Calculated properties

With PBEsol ΔSCF on HSE06 geometries, we obtain for an Al atom (bonded to 3 O at 1.79 to 1.86 Å and 1 Al at 2.63 Å; 1.6 Å from the defect's centre; 4.7 Å into the amorphous Al2O3 from the interface) at an O vacancy (charge 0; 5.4 Å into the amorphous Al2O3 from the interface) in a stack of a-Al2O3/β-Ga2O3(-201) (remark: atoms' shifts narrowly missed their lab check; one small model of the interface; the glass has partly ordered; the frozen core made Al's shifts 12% off in test molecules) an Al 2p binding energy shift relative to the average inside the defect-free amorphous Al2O3 of -1.02 eV, an Al 2p binding energy shift due to initial-state effects, relative to the line averaged over the interior of the amorphous Al2O3 before the defect is introduced of -0.54 eV and a core-hole relaxation contribution to the Al 2p chemical shift vs. the defect-free a-Al2O3 interior average of -0.48 eV.